DFT results

At the DFT (PBEsol) level, Ba₂Bi₂S₅ (barium bismuth sulfide) [C2/m] shows an electron band mass of 0.34 m_e.

According to r2SCAN meta-GGA, the Cr-Co compound Cr₈Co [C2/m] has an atomic volume of 11.3 Å3/atom.

According to DFT-LDA, a (110) slab of V-Mo compound VMo [Pm-3m] (6.4 Å film) has a WF of 4.60 eV.

At the r2SCAN meta-GGA level, a Co dopant on an Ag site in Ag₂MnSnS₄ (silver manganese tin sulfide) [I-42m] (1 in 8) shows a cell length a of 5.621 Å, a c-axis length of 11.75 Å, a mean distance between the dopant and its 4 nearest neighbours of 2.310 Å and a relative change in mean atomic volume of -1.583 %.